Computed values

formula  space group  case  functional  ΔH$_f$ [eV atom⁻¹]
hexagonal SnZnSe$_2$  P6$_3$mc  freestanding sheet, 1L nanosheet  r²SCAN+D3(BJ)  -0.43
orthorhombic Fe$_2$CoNiGe$_8$  Immm  -  r2SCAN meta-GGA  0.10
triclinic AlGa$_4$N$_3$As$_2$  P1  -  r2SCAN meta-GGA  -0.45
tetragonal Zr$_2$Ni$_2$Sb  P4/mbm  -  DFT (PBEsol)  -0.62